## monoclinic HfO2 in P21/c, Si on Hf's site next to interstitial F
HSE06 results
remark: some electrons of Si_Hf–F_i(-3) may be the host's own; Si_Hf–F_i can rearrange into a lower defect; shallow levels aren't counted
min. stable charge state: -3 e